First-principles data

formula  system  theory  result
gaseous Te(NH2)(NEt2)⁻  doublet, anion of: amido(diethylamido)tellurium  ωB97X-D3(BJ)  Hirshfeld charge on Te -0.13 e; total Hirshfeld charge of the coordinated NH2 group -0.33 e; Hirshfeld fragment charge q(NEt2) -0.54 e; integrated spin density on the Te atom (Hirshfeld partitioning) 0.50; Hirshfeld spin density on the amido ligand 0.24; Hirshfeld spin population on the NEt2 ligand 0.26
gaseous TeH(hmds)⁻  doublet, anion of: (bis(trimethylsilyl)amido)hydridotellurium  ωB97X-D3(BJ)  Hirshfeld charge on Te -0.19 e; net Hirshfeld charge on the single-atom hydrogen ligand of the central tellurium -0.02 e; q$_{Hirsh}$(N(SiMe₃)₂) -0.79 e; integrated spin density on the Te atom (Hirshfeld partitioning) 0.66; Hirshfeld ρ$_{s}$ of the terminal H at the central Te 0.01; Hirshfeld spin population on the bis(trimethylsilyl)amido ligand 0.34